crystal & space group & method & hole conductivity effective mass (directional harmonic mean) [m₀] & isotropic shear modulus μ (Hill approximation) [GPa] & Young's modulus (Voigt–Reuss–Hill average) [GPa] & single-crystal elastic constant C11 [GPa] & single-crystal elastic constant C12 [GPa] & single-crystal elastic constant C13 [GPa] \\
\hline
Na2BaSnO4 & I-42m & DFT-PBEsol & 1.523 & 19.65 & 53.26 & 140.1 & 39.81 & 45.86 \\